r²SCAN+rVV10 predicts that the P_Se defect in freestanding single-layer 2H-WSe₂ at +2% biaxial strain (remark: not checked against measurements) has a formation energy when neutral (from black P and solid Se) of 1.44 eV.